First-principles data

- TeO3 [No. 182], Ta atom occupying a Te lattice site (Ta_Te), 1 in every 12 substituted: r2SCAN net spin moment of the cell 1 μB, largest spin moment on one atom 0.091 μB
- CuGeAsS [No. 160], (11-20) slab, t_film = 5.7 Å: r²SCAN+SOC (remark: doubtful: it includes the strain energy of another functional's geometry) surface energy 0.65 J/m²
- Rh2Co3SrP2 [No. 8]: optB86b-vdW calculated band gap 0.00 eV
- PbTe, (11-20) film, about 11 Å thick, with Ge for the outermost Pb: PBEsol mean distance to the nearest neighbour 3.019 Å, height between the outermost atoms 8.398 Å, distance from a replaced site to the nearest atom of the rest of the film 2.852 Å
- Sb4As2Te3Se [No. 8]: vdW-DF2 (remark: doubtful: it includes the strain energy of another functional's geometry) formation energy 0.05 eV per atom
- Mn3N2 [No. 139], Ag atom occupying a Mn lattice site (Ag_Mn) (5-fold site), 1 in every 24 substituted: vdW-DF2 (remark: doubtful: it includes the strain energy of another functional's geometry) substitution energy 2.95 eV
- Bi4Sb2S2Te7 [No. 1], two-dimensional (2D) nanosheet, layer count 2: rVV10 cleavage energy 0.42 J/m²
- Ga3MgCa [No. 119], (1 0 0) slab, t_film = 6.3 Å: r2SCAN (remark: doubtful: the cells may differ in a second way, such as a distortion that only some of them made, so their differences needn't come from the stated change) surface energy 1.03 J/m²
- Y8Zn2In [C2/m]: r2SCAN calculated band gap 0.00 eV
- Rh3IrY2Ge4 [No. 21], Pb atom occupying a Ge lattice site (Pb_Ge) (next to 1 Ge and 4 Rh), 1 in every 12 substituted: r²SCAN+rVV10 density of states within about 0.4 eV of the Fermi level 0.425 states/eV per atom
- RuCr3V4 [No. 47]: LDA density of states within about 0.4 eV of the Fermi level 0.690 states/eV per atom
- Sc4GeTe4 [C2/m], (110) surface, 3.8 Å film: HSE06 ionization potential 4.92 eV
- Ti2MoSi2 [P4/mbm], neutral Mo vacancy, 40-atom cell: HSE06 density of states within about 0.4 eV of the Fermi level 0.345 states/eV per atom
- Ti [P6/mmm]: SG4 calculated band gap 0.00 eV [experimental value: Ti (hexagonal): band gap 0 eV (a metal, no gap)]
- Sn4Pt4Mn3Li [No. 215]: r2SCAN bulk modulus 106 GPa
- TaYGe [No. 139], Hf atom occupying a Ta lattice site (Hf_Ta), 1 in every 10 substituted: PBEsol density of states within about 0.4 eV of the Fermi level 0.882 states/eV per atom
- AlPt3Ca2Si4 [No. 21], Ni atom occupying a Pt lattice site (Ni_Pt) (4-fold site), 1 in every 9 substituted: HSE06 (remark: doubtful: it includes the strain energy of another functional's geometry) substitution energy 1.36 eV
- Ti3HfSi4 [No. 26]: HSE06 density of states within about 0.4 eV of the Fermi level 0.252 states/eV per atom
- GaTi3 [No. 221], (1 1 1) slab, t_film = 13.7 Å: PET-MAD-S 1.6 (machine-learned potential) surface energy 2.04 J/m²
- CuC2NH2Br [No. 2], two-dimensional (2D) nanosheet, 1-layer-thick film: HISS calculated smallest direct gap 2.565 eV
- CuTiHf [No. 123], Ta atom occupying a Hf lattice site (Ta_Hf), 1 in every 8 substituted: r²SCAN+D3(BJ)-ATM density of states within about 0.4 eV of the Fermi level 0.678 states/eV per atom
- Hf5S8Se2 [No. 12], two-dimensional (2D) nanosheet, layer count 2: r²SCAN+rVV10 ionization potential 6.41 eV
- MnV2Ti2 [No. 69]: r²SCAN+rVV10 density of states within about 0.4 eV of the Fermi level 1.167 states/eV per atom
- As8Te3 [No. 12], neutral vacant As site (Va_As) (site 3 of 4), 33 atoms per supercell: r²SCAN+rVV10 density of states within about 0.4 eV of the Fermi level 0.318 states/eV per atom
- TiSrSb2 [No. 166], (11-20) slab, t_film = 8.2 Å: HSE06 calculated band gap 0.49 eV
- TiCu4Te4 [No. 121]: PET-OMat-S (machine-learned potential) shear modulus (Hill average) 24.37 GPa, Young's modulus (Hill average) 63.25 GPa, elastic constant C11 75.03 GPa, elastic constant C12 37.32 GPa, elastic constant C13 41.02 GPa, elastic constant C33 81.33 GPa
- InPt2ScSr [No. 119], Cd atom occupying an In lattice site (Cd_In), 1 in every 5 substituted: r2SCAN lattice constant a 4.352 Å, lattice constant c 12.06 Å, mean distance from the doped site to its 8 nearest neighbours 2.926 Å, change in volume per atom -0.151 %
- ZnHgMgS3 [No. 44], (0 1 0) slab, t_film = 8.0 Å: mTASK electron affinity 3.15 eV
- YAlO3 [Pmc21], (010) surface, 11.3 Å film: vdW-DF ionization potential 6.07 eV
- Cs2TeCl4Br2 [No. 139], (1 0 1) slab, t_film = 12.2 Å: WC (remark: doubtful: it includes the strain energy of another functional's geometry) surface energy 0.04 J/m²
- scheelite-type VScO4 [No. 88], Cd atom occupying a vanadium lattice site (Cd_V), 1 in every 4 substituted: LDA calculated gap between filled and empty levels 0.673 eV
- Fr2HCl [No. 166]: PBEsol elastic constant C33 17.91 GPa, elastic constant C44 9.82 GPa, Poisson's ratio (Hill average) 0.256, longitudinal speed of sound in a polycrystal 1.916 km/s, transverse speed of sound in a polycrystal 1.097 km/s, elastic Debye temperature 107.9 K